Simulation summary

| Formula | Symmetry | Theory | Density of states within about 0.4 eV of the Fermi energy [states/eV per atom] |
|---|---|---|---|
| PbGe11 | P3m1, #156 | AM05 | 0.127 |